DFT results

With vdW-DF3-opt2, we obtain for La3As2Sb (space group P-3m1) a density of states within about 0.2 eV of the Fermi energy of 0.148 states/eV per atom. Calculations on NbBSe (space group R-3m) with r2SCAN+D3(BJ)-ATM yield a density of states within about 0.2 eV of the Fermi energy of 0.204 states/eV per atom. With OFR2, we obtain for WTa3 (space group P4/mmm) a density of states within about 0.2 eV of the Fermi energy of 1.060 states/eV per atom and an average electron speed at the Fermi level of 5.761 10⁵ m/s. With DFT-LDA, we obtain for TaSe2 (space group R-3m) a density of states within about 0.2 eV of the Fermi energy of 0.563 states/eV per atom and an average electron speed at the Fermi level of 4.814 10⁵ m/s. Calculations on VBaO2 (space group R-3m) with DFT-LDA (remark: not the ground state) yield a density of states within about 0.2 eV of the Fermi energy of 1.280 states/eV per atom, an average electron speed at the Fermi level of 1.305 10⁵ m/s, a spin polarization P close to the Fermi level of 77.84 % and a maximum spin magnetic moment on a single atom of 1.573 Bohr magnetons. With r²SCAN, we obtain for CuAlN (space group P4/nmm) (at 12 GPa) a density of states within about 0.2 eV of the Fermi energy of 0.086 states/eV per atom. With BEEF-vdW, we obtain for Ta2CrMn (space group P4/mmm) a density of states within about 0.2 eV of the Fermi energy of 0.773 states/eV per atom and an average electron speed at the Fermi level of 3.731 10⁵ m/s. With SCAN, we obtain for NiAuFe (space group I4mm) a density of states within about 0.2 eV of the Fermi energy of 0.760 states/eV per atom, an average electron speed at the Fermi level of 3.592 10⁵ m/s, a spin polarization P close to the Fermi level of -69.26 % and a maximum spin magnetic moment on a single atom of 3.134 Bohr magnetons.